Calculated properties

We ran rev-vdW-DF2 on the band of the rock of CH3 bonded to C (mixed with the Hf-O stretch of O bonded to C and Hf; the 3rd highest in wavenumber of 3 such; one mode per cell) at the reacting site after the step O-HfCl3* + iPrOH → O-HfCl2(OiPr)* + HCl (earlier: HfCl4 binds at O-H and loses Cl as HCl) on SiO2(101) (α-cristobalite, 4.9 single silanols/nm²) (1.6 nm² cell) (remark: not checked against measurements; the product may have lower forms) and found that its IR band intensity per simulation cell (electric field along the surface normal) is 4.0 km/mol.
When migration of Te atoms through the bulk rhodium lattice is calculated with DFT (PBEsol) (remark: the same calculation in r2SCAN missed its lab check), the energy difference between substitutional Te and the most stable state of Te there is 0.00 eV and the energy of the Te_Rh–V_Rh pair relative to the most stable Te state there is 1.46 eV.
When a C atom (bonded to 2 H, C and Si) of intact adsorbed (3-aminopropyl)triethoxysilane on a-Al2O3 (7.2 OH/nm²) (coverage 0.45 per nm²) is calculated with HSE06 ΔSCF on r2SCAN+rVV10 geometries (remark: not checked against measurements; one small patch, and a learned potential made the glass; the surface is metastable, as it has a lower form), the core-level C 1s binding-energy shift (relative to C bonded to 2 H, C and Si in gaseous APTES) is 0.07 eV.
We ran HSE06 hybrid DFT on Mg on Zr's site next to Ta on Zr's site in monoclinic ZrO2 [P21/c] (charge 0, spin 1/2, about C1 symmetry, nucleus: Mg with 6 O at 2.08 to 2.24 Å, part of the defect, 2.18 Å from the atom with the most spin) (remark: this charge is never the stable one; the isotropic part lacks core polarization) and found that its smallest-magnitude principal value of the ²⁵Mg hyperfine tensor is 1.60 MHz, its ²⁵Mg principal hyperfine coupling constant of intermediate magnitude is 2.38 MHz and its principal value of A(²⁵Mg) with the greatest magnitude is 2.39 MHz.
We ran r2SCAN+rVV10 on a single Na adatom on monolayer MoTe2 and found that its shortest interatomic distance to Te at the top of the lowest hopping barrier is 2.99 Å, its Δz from the clean surface's topmost atom, at the saddle point of the hop with the lowest activation energy is 2.33 Å, its Bader charge at the transition state of the lowest-barrier hop is 0.88 e and its abs(ms) of the adatom from Hirshfeld partitioning, saddle point of the lowest-barrier hop is 0.00 μ_B.
We ran r2SCAN+rVV10 on rev-vdW-DF2 geometries on an ordered monolayer of the carboxylic acid C19H38O2 (R-COOH → RCOO* + ½ H2, R = octadecyl) on pristine RuAl(110) (3.19 molecules per nm², 2 per cell) (remark: not checked against measurements; r2SCAN+rVV10's magnetism here may be an artefact) and found that its average reaction energy per adsorbate (uncoated surface and gas as reference, negative = favourable) is -2.81 eV and its Φ_bare is 4.81 eV.
We ran r2SCAN+rVV10 on a freestanding (10-10)-oriented film of wurtzite ZnO (P63mc, 6 cation layers thick) (2×1 cell, bare, doped with 1 Ga for Zn and 1 N for O per 34 Å² cell, dopants in the middle layers) (remark: not checked against measurements) and found that its smallest Ga-to-N distance r_min is 1.84 Å and its mean change in the vectors of bonds distant from the dopant sites is 0.01 Å.
When a Ga atom (bonded to 4 O at 1.79 to 1.90 Å) in In-Ga-Zn oxide (amorphous, 1:3:2 metal atomic ratio) (defect-free, quenched sample 8) is calculated with HSE06 on r2SCAN geometries (remark: such values missed their lab check; a learned potential made the glass), the ⁷¹Ga NMR quadrupolar coupling parameter C_Q is -22.4 MHz.
When Bi on Si's site in Si2N2O [Cmc21] (net spin 0 μB at charge +1 and 1 μB at charge 0) is calculated with DD-r2SCAN, the donor level (0/+) above Ev is 2.72 eV and the donor level (0/+) below Ec is 5.33 eV.
We ran r2SCAN meta-GGA on an In atom (bonded to 5 O at 2.09 to 2.31 Å) in amorphous In-Zn oxide (In:Zn = 1:3) (defect-free, quenched sample 6) (remark: such values missed their lab check, which had only other elements; a learned potential made the glass) and found that its C_Q(¹¹⁵In) is -184 MHz and its η (EFG) is 0.89.
We ran PBEsol on HSE06 geometries on Cl on C's site next to Ti on Si's site in 4H-SiC [P63mc] (4H polytype, charge +1, spin 1, on the quasi-cubic site of C and the quasi-cubic site of Si, about Cs symmetry, nucleus: Si with 4 C at 1.89 to 1.90 Å and 1 Si at 2.62 Å, 5.75 Å from the atom with the most spin, mean of 2 alike) (remark: the ground state is unsure) and found that its net spin within the atom's Voronoi cell is 0.056 electrons.
When the gas-phase ligand exchange Ir(hfac)(CO)2 + BH3 → IrH(CO)2 + BH2OC(CF3)(CHC(CF3)(O)) (hfac: hexafluoroacetylacetonate) is calculated with transition-state theory with Eckart tunneling on r2SCAN-D4//ωB97X-D3(BJ) (remark: not checked against measurements; overstated, as the saddle lies below the reactants), the decadic logarithm of the reaction rate constant in cm³ per molecule per second at 100 °C in the high-pressure limit is -13.8, the decadic logarithm of the reaction rate constant in cm³ per molecule per second at 200 °C in the high-pressure limit is -13.7, the decadic logarithm of the reaction rate constant in cm³ per molecule per second at 300 °C in the high-pressure limit is -13.6 and the decadic logarithm of the reaction rate constant in cm³ per molecule per second at 400 °C in the high-pressure limit is -13.5.